Calculated properties

monoclinic TiHf2S6 [C2/m], native Ti interstitial
functional: r²SCAN+rVV10 with HSE06 band edges
remark: further charges may be stable
charge-state transition level (4+/3+) referenced to the VBM: 1.23 eV
charge-state transition level (4+/3+) under the CBM: 0.08 eV
charge-state transition level (3+/2+) referenced to the VBM: 1.26 eV
charge-state transition level (3+/2+) under the CBM: 0.04 eV
charge-state transition level (2+/+) referenced to the VBM: 1.29 eV
charge-state transition level (2+/+) under the CBM: 0.02 eV

orthorhombic hafnium zirconate (HfZrO4) [Cmmm], native Hf interstitial
functional: HSE
charge-state transition level (0/-) referenced to the VBM: 4.83 eV
charge-state transition level (0/-) under the CBM: 0.48 eV